{"formula": "Hg(NO₃)₂", "sg": "Ccce", "xc": "r²SCAN+rVV10", "formation energy per atom [eV per atom]": -0.30}
{"formula": "MgGa₃", "sg": "Pm3̄m", "xc": "DFT (r2SCAN)", "formation energy per atom [eV per atom]": -0.04}
{"formula": "Na₃PO₄", "sg": "P4̄2₁c", "xc": "DFT (r2SCAN)", "formation energy per atom [eV per atom]": -2.33, "measured": "Na3PO4 (tetragonal, P-421c): formation enthalpy -1917 kJ/mol (298 K)"}
{"formula": "YZrSi₂", "sg": "P2₁/m", "xc": "DFT (r2SCAN)", "formation energy per atom [eV per atom]": -0.88}
{"formula": "Hg₃S₂F₂", "sg": "I2₁3", "xc": "DFT (r2SCAN)", "formation energy per atom [eV per atom]": -0.90}
{"formula": "ZnCrO4", "sg": "Cmcm", "xc": "DFT (r2SCAN)", "formation energy per atom [eV per atom]": -1.77}
{"formula": "cubic antiperovskite Ni₃ZnN", "xc": "DFT (r2SCAN)", "formation energy per atom [eV per atom]": -0.17}
{"formula": "Pd₂Pt₇Te₈", "sg": "R3m", "xc": "r²SCAN+rVV10", "formation energy per atom [eV per atom]": -0.35}
{"formula": "BaLa₂O₂F₄", "sg": "I4/mmm", "xc": "r²SCAN+rVV10", "formation energy per atom [eV per atom]": -4.19}
{"formula": "Pt₃Ga₅Si", "sg": "P3m1", "xc": "DFT (r2SCAN)", "formation energy per atom [eV per atom]": -0.60}
{"formula": "BaGa₂H₂", "sg": "P3̄m1", "xc": "DFT (r2SCAN)", "formation energy per atom [eV per atom]": -0.56}
{"formula": "Sr₈Mn₈O₂₁", "sg": "P2/m", "xc": "r²SCAN+U", "formation energy per atom [eV per atom]": -2.58}
{"formula": "FeAl", "sg": "P4/mmm", "xc": "DFT (r2SCAN)", "formation energy per atom [eV per atom]": -0.20, "measured": "FeAl (B2, Pm-3m): formation enthalpy -50 kJ/mol"}
{"formula": "CsCu4TeSe2", "sg": "P4/nmm", "xc": "DFT (r2SCAN)", "formation energy per atom [eV per atom]": -0.41}
{"formula": "LiReN₂", "sg": "P6₃/mmc", "xc": "DFT (r2SCAN)", "formation energy per atom [eV per atom]": -0.67}
{"formula": "MgCdF₄", "sg": "P2/c", "xc": "DFT (r2SCAN)", "formation energy per atom [eV per atom]": -3.14}